Computed values

* tetragonal Ta₄AlSi in No. 124, Nb_{Ta} defect, 1 in 16: DFT-PBEsol density of electronic states g(E) within roughly 0.4 eV on either side of the Fermi level 0.601 states/eV per atom